First-principles data

| Formula | System | Functional | Remark | Result |
|---|---|---|---|---|
| vacancy–substitutional complex V_Se–Al_W in a freestanding 2H-WSe2 sheet | - | HSE | such sites, shapes and spins missed their lab check | net spin magnetic moment (q = +1) 0.0 μB; dNN(Al–Se), q = +1 2.41 angstrom; q_Bader(Al), charge state +1 2.20 e; net spin magnetic moment (q = 0) 1 μB; dNN(Al–Se), q = 0 2.42 angstrom; q_Bader(Al), charge state 0 2.22 e |
| interstitial O near the Si(001)/Si4O5N2 interface | 1.4 Å into the Si from interface 1, bonded to 2 Si at charge 0 | HSE | one site in one model; the defect moves or rebonds away from this site | net spin polarization N↑ − N↓ in charge state 0 0.00 μB; nearest-neighbor distance of the O atom, to Si, charge state 0 1.631 angstrom; IAO partial charge on O (charge state 0) -0.89 e |
| one Br atom on suspended monolayer hexagonal BN with a tetravacancy of one B and its three bonded neighbours | at the maximum of the minimum-energy path through the sheet | r²SCAN+rVV10 | bonds of the sheet break open | net spin moment 1 μB |
| substitutional nitrogen (N_O) near the interface in an amorphous HfO2-on-InGa3Zn2O8 stack, both layers amorphous | interface 1, depth 0.6 Å into a-InGa3Zn2O8, CN(Ga) = 1, CN(Hf) = 1, CN(Zn) = 1 | HSE | one site in one model | net spin polarization N↑ − N↓ in charge state 0 1 μB; nearest-neighbor distance of the N atom, to Ga, charge state 0 1.884 angstrom; IAO partial charge on N (charge state 0) -0.87 e; highest Hirshfeld atomic spin density, on N, q = 0 0.80 μB |
| Si dangling bond (backed by two O and one Si) with P in place of the Si near the interface of SiO2 on Si(111) | within non-crystalline SiO2, 1.4 Å from interface no. 1 | HSE | one site in one model | net spin polarization N↑ − N↓ in charge state -1 1 μB; nearest-neighbor distance of the P atom, to O, charge state -1 1.686 angstrom; IAO partial charge on P (charge state -1) 0.45 e; highest Hirshfeld atomic spin density, on P, q = -1 0.69 μB |
| V_Si near the Si2N2O/Si(001) interface | Δz = 0.9 Å into Si from interface 1, bonded to 2 N, 2 Si | HSE | one site in one model; the carrier is trapped on other atoms nearby; its rebonding leaves an atom further out short of a bond | net spin polarization N↑ − N↓ in charge state +1 1 μB; minimum cross-vacancy N-Si distance, q = +1 1.76 angstrom; highest Hirshfeld atomic spin density, on Si, q = +1 0.23 μB |
| C on O's site with added H near the interface of amorphous Al2O3 on β-Ga2O3(-201) | site 3.4 Å deep in the β-Ga2O3 layer from interface 1 | HSE | one site in one model | net spin polarization N↑ − N↓ in charge state +1 0.00 μB |
| Ge dangling bond backed by Si_2Ge, with added Cl, in the interface region of SiO2 on a strain-relaxed Si0.75Ge0.25(001) substrate | 0.9 Å from interface 1 on the Si0.75Ge0.25 side | HSE | one site in one model | net spin polarization N↑ − N↓ in charge state 0 0.00 μB; nearest-neighbor distance of the Cl atom, to Ge, charge state 0 2.176 angstrom; IAO partial charge on Cl (charge state 0) -0.27 e |
| O vacancy with added NH near the interface of SiO2 on Si0.5Ge0.5(001) strained to Si | 0.3 Å from interface 1 on the Si0.5Ge0.5 side | HSE | one site in one model | net spin polarization N↑ − N↓ in charge state 0 0.00 μB |
| Al vacancy near the interface of a SiO2 layer on the polar faces of Al0.25Ga0.75N | 3.1 Å into the Al0.25Ga0.75N from interface 1, the metal face, (0001), of Al0.25Ga0.75N against SiO2, site bonded to 4 N | HSE | one site in one model; the defect moves or rebonds away from this site | net spin polarization N↑ − N↓ in charge state +2 1 μB; nearest N–N spacing across the vacancy for q = +2 1.21 angstrom; highest Hirshfeld atomic spin density, on N, q = +2 0.57 μB |
| N-decorated O vacancy near the interface of amorphous ZrO2 on amorphous SiO2 | within non-crystalline ZrO2, 0.3 Å from interface no. 1 | HSE | one site in one model | net spin polarization N↑ − N↓ in charge state -1 0.00 μB; nearest-neighbor distance of the N atom, to Si, charge state -1 1.671 angstrom; IAO partial charge on N (charge state -1) -1.06 e |
| Sn adatom defect on a suspended 1T-PtSe2 monolayer | - | HSE | such sites, shapes and spins missed their lab check | net spin magnetic moment (q = -1) 1 μB; dNN(Sn–Se), q = -1 2.63 angstrom; Sn atom height h relative to the outer atomic plane of the sheet at charge -1 1.40 angstrom; q_Bader(Sn), charge state -1 0.67 e |
| F-decorated O vacancy near the interface of amorphous La2O3 on amorphous HfO2 | within non-crystalline HfO2, 0.5 Å from interface no. 1 | HSE | one site in one model | net spin polarization N↑ − N↓ in charge state +1 0.00 μB; nearest-neighbor distance of the F atom, to Hf, charge state +1 2.164 angstrom; IAO partial charge on F (charge state +1) -0.46 e |
| Cl added to a Si dangling bond backed by two C and one N, near the interface between nitrided SiO2 and the (11-20) face of 4H-SiC | 0.7 Å into the 4H-SiC from interface 2 | HSE | one site in one model | net spin polarization N↑ − N↓ in charge state 0 0.00 μB; nearest-neighbor distance of the Cl atom, to Si, charge state 0 2.017 angstrom; IAO partial charge on Cl (charge state 0) -0.24 e |
| interstitial O near the interface of monoclinic HfO2(001) on amorphous SiO2 | 5.1 Å into the monoclinic HfO2 from interface 2, bonded to 3 Hf + 1 O at charge +2, bonded to 3 Hf at charge -2 | HSE | one site in one model | net spin polarization N↑ − N↓ in charge state +2 0.00 μB; distance from the O atom to its nearest bonded neighbour, O, charge state +2 1.453 angstrom; IAO partial charge on O (charge state +2) -0.41 e |
| an N vacancy with added F near the interface of h-BN on monolayer MoS2 | 1.8 Å into the h-BN from interface 1 | HSE06+D3(BJ) | one site in one model | net spin polarization N↑ − N↓ in charge state +2 0.00 μB; nearest-neighbor distance of the F atom, to B, charge state +2 1.504 angstrom; IAO partial charge on F (charge state +2) -0.16 e |
| O_i near the a-Al2O3/a-InGaZn4O7 interface | 0.3 Å from interface 2 in a-Al2O3, bonded to 3 Al for q = 0 and to 3 Al for q = -2 | HSE | one site in one model; the defect moves or rebonds away from this site | net spin polarization N↑ − N↓ in charge state -2 0.00 μB; nearest-neighbor distance of the O atom, to Al, charge state -2 1.729 angstrom; IAO partial charge on O (charge state -2) -0.91 e |
| defect-free freestanding 1H-WSe2 monolayer with one Ar atom on it | at the maximum of the minimum-energy path through the sheet | RPBE-D3(0) on r²SCAN+rVV10 geometries | bonds of the sheet break open; new bonds form within the sheet | net spin moment 2 μB |
| Ge dangling bond (backed by three O) with added O near the interface of GeO2 on Ge(001) | within non-crystalline GeO2, 3.6 Å from interface no. 2 | HSE | one site in one model; the passivant also bonds to other atoms; its rebonding leaves an atom further out short of a bond | net spin polarization N↑ − N↓ in charge state -1 0.00 μB; nearest-neighbor distance of the O atom, to Ge, charge state -1 1.750 angstrom; IAO partial charge on O (charge state -1) -0.84 e |
| V_C near the interface of Al2O3 on the 4H polytype of SiC, (0001) face | 1.4 Å from the Al2O3/4H-SiC(0001) interface (Si face, interface 1), on the SiC side, site bonded to 4 Si | HSE | one site in one model | net spin polarization N↑ − N↓ in charge state 0 0.00 μB; nearest Si–Si spacing across the vacancy for q = 0 2.62 angstrom |
| interstitial H near the interface of Si3N4 on the polar faces of Al0.25Ga0.75N | Si3N4/Al0.25Ga0.75N(000-1) (N face) interface 2, 2.0 Å into the Al0.25Ga0.75N, 1 N bonded at q = +1, 3 Al bonded at q = -1 | HSE | one site in one model | net spin polarization N↑ − N↓ in charge state 0 1 μB; nearest-neighbor distance of the H atom, to Al, charge state 0 1.794 angstrom; IAO partial charge on H (charge state 0) -0.10 e; highest Hirshfeld atomic spin density, on N, q = 0 0.39 μB |
| Se-substituted N dangling bond (three Ga back-bonds) near the Al2SiO5/GaN(0001) interface | 1.2 Å deep in GaN, interface 2, N-face (000-1) GaN/Al2SiO5 | HSE | one site in one model | net spin polarization N↑ − N↓ in charge state 0 0.00 μB; nearest-neighbor distance of the Se atom, to Ga, charge state 0 2.340 angstrom; IAO partial charge on Se (charge state 0) -0.03 e |
| interstitial O near the interface of HfO2 on Si(001) | 0.5 Å into the amorphous HfO2 from interface 1, the upper (001) face of Si against HfO2, bonded to 1 Hf + 2 Si at charge 0, bonded to 1 Hf + 1 Si at charge -2 | HSE | one site in one model; its rebonding leaves an atom further out short of a bond | net spin polarization N↑ − N↓ in charge state -1 1 μB; nearest-neighbor distance of the O atom, to Si, charge state -1 1.628 angstrom; IAO partial charge on O (charge state -1) -0.94 e; highest Hirshfeld atomic spin density, on Si, q = -1 0.40 μB |
| N on O's site with added H near the interface of amorphous Al2O3 on amorphous InGa3Zn2O8 | 2.5 Å into the amorphous InGa3Zn2O8 from interface 1 | HSE | one site in one model; the passivant doesn't stay bonded at the defect | net spin polarization N↑ − N↓ in charge state +3 1 μB; highest Hirshfeld atomic spin density, on N, q = +3 0.67 μB |
| H-decorated O vacancy near the interface of amorphous ZrO2 on amorphous Al2O3 | within non-crystalline Al2O3, 0.1 Å from interface no. 1 | HSE | one site in one model | net spin polarization N↑ − N↓ in charge state 0 1 μB; nearest-neighbor distance of the H atom, to Al, charge state 0 1.751 angstrom; IAO partial charge on H (charge state 0) -0.27 e; highest Hirshfeld atomic spin density, on Zr, q = 0 0.43 μB |
| F-decorated N dangling bond at an Si–N–Si site close to the Si3N4-on-Si(001) interface | within non-crystalline Si3N4, 1.4 Å from interface no. 2 | HSE | one site in one model | net spin polarization N↑ − N↓ in charge state 0 0.00 μB; nearest-neighbor distance of the F atom, to N, charge state 0 1.419 angstrom; IAO partial charge on F (charge state 0) -0.21 e |
| F-decorated O vacancy near the interface of amorphous Al2O3 on amorphous SiO2 | within non-crystalline Al2O3, 2.1 Å from interface no. 1 | HSE | one site in one model | net spin polarization N↑ − N↓ in charge state -1 0.00 μB; nearest-neighbor distance of the F atom, to Al, charge state -1 1.773 angstrom; IAO partial charge on F (charge state -1) -0.50 e |
| single F atom on free-standing 1L h-BN with a one-ring hexavacancy | at the maximum of the minimum-energy path through the sheet | r²SCAN+rVV10 | the top is no saddle, but the path's highest minimum | net spin moment 1 μB |
| single H atom on suspended graphene containing a double vacancy | at its lowest-energy site | HSE06-D3(BJ) on r²SCAN+rVV10 geometries | bonds of the sheet break open | net spin moment 1 μB |
| one excess La atom in amorphous Si-rich silicon nitride (SiN) hydrogenated to 13 at.% H | charge state +2, averaged over the lowest-energy site in each cell | r²SCAN | the glass is a bond-switching model; charge or spin leaves the guest in some cells | net magnetic moment (spin) 1 μB |
| interstitial H near the interface of Al2O3 on Ge(001) | 5.8 Å into the amorphous Al2O3 from interface 2, the lower (001) face of Ge against Al2O3, bonded to 1 O at charge +1, bonded to 2 Al at charge -1 | HSE | one site in one model; its depth differs with its charge | net spin polarization N↑ − N↓ in charge state -1 0.00 μB; nearest-neighbor distance of the H atom, to Al, charge state -1 1.821 angstrom; IAO partial charge on H (charge state -1) -0.24 e |
| V_N near the HfO2/GaN(0001) interface | 0.9 Å deep in GaN from interface 2, the N-polar (000-1) face of GaN in contact with HfO2, coordinated by 3 Ga and 1 Hf | HSE | one site in one model; the defect moves or rebonds away from this site | net spin polarization N↑ − N↓ in charge state +2 1 μB; minimum cross-vacancy Ga-Hf distance, q = +2 3.24 angstrom; highest Hirshfeld atomic spin density, on Hf, q = +2 0.37 μB |